Cr2Se2IBr in Pmm2 by r2SCAN+rVV10 => Bader partial charge averaged over Cr sites 1.29 e, Bader partial charge averaged over Se sites -0.80 e, Bader partial charge averaged over I sites -0.41 e, Bader partial charge averaged over Br sites -0.56 e
ThRh2Cd in P4/mmm by r2SCAN meta-GGA => plasma energy ħω_p 3.12 eV, root-mean-square Fermi velocity 5.56 ×10⁵ m/s, λ × ρ0 32.5 ×10⁻¹⁶ Ω m², lowest free-carrier plasma energy 2.83 eV, largest principal plasma frequency 3.25 eV, ρλ along the most favorable axis 31.5 ×10⁻¹⁶ Ω m²
sodium niobate in Pnma by r2SCAN+SOC => r2SCAN+SOC band gap 2.48 eV [expt.: NaNbO3 (Pbcm): band gap = 3.48 eV]
NiPdSe in Pnma by r2SCAN meta-GGA => interband ε2 at 3 eV 11, interband ε2 at 5 eV 5.6